DFT results

At the GGA-PBEsol level, the band of the rock of CH2 bonded to C and O (the highest in wavenumber of 3 such; one mode per cell) at the reacting site after the step O-HfCl3* + glycol → O-HfCl2(OCH2CH2OH)* + HCl (earlier: HfCl4 binds at O-H and loses Cl as HCl) on OH-terminated α-cristobalite SiO2(101) with 4.9 single Si-OH groups per nm² (1.6 nm² cell) (remark: not checked against measurements; another conformer than in r2SCAN+rVV10; the product may have lower forms) shows an integrated IR absorption intensity per cell, polarised along the surface normal of 6.6 km/mol.
At the rev-vdW-DF2 level, the band of the scissor of SiH2 bonded to Si (mixed with the scissor of SiH2 bonded to two Si; one mode per cell) at the reacting site after the step Si2H6(g) → Si2H5* + H* (at the two atoms of one dimer (bare Si and bare Si)) on clean Si(001)-(2×1) surface (2.4 nm² cell) (remark: not checked against measurements; the product may have lower forms) shows an integrated IR absorption intensity per cell, polarised along the surface normal of 1.4 km/mol.